First-principles data

According to BKS (force field), stishovite (SiO$_2$) in P4$_2$/mnm (remark: doubtful) has a relative total energy (Ama2 phase taken as zero) of -133.9 meV/atom.